First-principles data

With r2SCAN meta-GGA, we obtain for barium tin sulfide (Ba2SnS4) [Ama2] a NLO coefficient d_powder of 10.2 pm/V, a maximum SHG coefficient d for parallel pump and harmonic polarizations of 15.4 pm/V and a Miller's delta of 0.200 pm/V.
With r2SCAN meta-GGA, we obtain for RbOH [Cmc21] a NLO coefficient d_powder of 0.68 pm/V, a maximum SHG coefficient d for parallel pump and harmonic polarizations of 1.07 pm/V and a Miller's delta of 0.213 pm/V.
With r2SCAN meta-GGA, we obtain for Sm3CuSiS7 [P63] a NLO coefficient d_powder of 1.60 pm/V, a maximum SHG coefficient d for parallel pump and harmonic polarizations of 3.28 pm/V and a Miller's delta of 0.008 pm/V.
With r2SCAN meta-GGA, we obtain for Mg3TeO6 [R3] a NLO coefficient d_powder of 1.22 pm/V, a maximum SHG coefficient d for parallel pump and harmonic polarizations of 1.52 pm/V and a Miller's delta of 0.110 pm/V.